Simulation summary

compound  space group  case  method  result
Ba2GeNAs  P21/m  (010) surface, 4.2 Å film  DFT-HSE06  average nearest-neighbour interatomic distance 2.255 Å; slab thickness between the outermost nuclei 2.360 Å; smallest interatomic separation 1.797 Å
Ni4Cu3  I4/mmm  (100) surface, 4.9 Å film  DFT-r2SCAN  average nearest-neighbour interatomic distance 2.386 Å; slab thickness between the outermost nuclei 3.703 Å; smallest interatomic separation 2.333 Å
V4MoPt5  P4/mmm  (101) face, 10.6 Å slab  DFT-PBEsol  average nearest-neighbour interatomic distance 2.577 Å; slab thickness between the outermost nuclei 9.847 Å; smallest interatomic separation 2.405 Å
Cu2HgGeS3Se  Cm  (010) face, 7.8 Å slab  DFT-HSE06  average nearest-neighbour interatomic distance 2.265 Å; slab thickness between the outermost nuclei 7.944 Å; smallest interatomic separation 2.148 Å
CaMgAuIn  -  (110) film, ca. 12 Å thick, in the ordered crystal's own setting, outermost In sites occupied by Cd  DFT-PBEsol  average nearest-neighbour interatomic distance 2.795 Å; z_max − z_min of the atomic positions 11.10 Å; nearest-neighbour distance from a substitution site to the rest of the slab 2.754 Å
matlockite-type BaFI  P4/nmm  (100) surface, 4.6 Å film  DFT-PBEsol  average nearest-neighbour interatomic distance 2.844 Å; slab thickness between the outermost nuclei 4.054 Å; smallest interatomic separation 2.553 Å
Cs3F2Cl  P-3m1  (10-10) face, 15.2 Å slab  DFT-HSE06  average nearest-neighbour interatomic distance 2.918 Å; slab thickness between the outermost nuclei 13.95 Å; smallest interatomic separation 2.704 Å
BaAg3In  I4mm  (100) face, 7.5 Å slab  DFT-r2SCAN  average nearest-neighbour interatomic distance 2.879 Å; slab thickness between the outermost nuclei 5.359 Å; smallest interatomic separation 2.706 Å
NbMoRuC  P-6m2  (11-20) face, 4.5 Å slab  DFT-r2SCAN  average nearest-neighbour interatomic distance 2.204 Å; slab thickness between the outermost nuclei 3.044 Å; smallest interatomic separation 2.069 Å
ZnGaBi  F-43m  (110) face, 18.6 Å slab  DFT-PBEsol  average nearest-neighbour interatomic distance 2.771 Å; slab thickness between the outermost nuclei 16.81 Å; smallest interatomic separation 2.578 Å
Ti2NbAl5  I4/mmm  (100) face, 3.9 Å slab  DFT-r2SCAN  average nearest-neighbour interatomic distance 2.725 Å; slab thickness between the outermost nuclei 2.010 Å; smallest interatomic separation 2.698 Å
Ag3Cu7  P4/mmm  (101) face, 11.2 Å slab  DFT-r2SCAN  average nearest-neighbour interatomic distance 2.524 Å; slab thickness between the outermost nuclei 10.39 Å; smallest interatomic separation 2.390 Å
SrAuP  Immm  (100) surface, 4.3 Å film  DFT-r2SCAN  average nearest-neighbour interatomic distance 2.566 Å; slab thickness between the outermost nuclei 2.532 Å; smallest interatomic separation 2.277 Å
Ca3Cu2Al7  C2/m  (100) face, 9.0 Å slab  DFT-r2SCAN  average nearest-neighbour interatomic distance 2.668 Å; slab thickness between the outermost nuclei 7.541 Å; smallest interatomic separation 2.393 Å
AuAg8  I4/mmm  (100) face, 8.6 Å slab  DFT-r2SCAN  average nearest-neighbour interatomic distance 2.826 Å; slab thickness between the outermost nuclei 7.044 Å; smallest interatomic separation 2.823 Å
SrPO3F  P21/c  (001) surface, 10.3 Å film  DFT-HSE06  average nearest-neighbour interatomic distance 1.686 Å; slab thickness between the outermost nuclei 9.341 Å; smallest interatomic separation 1.492 Å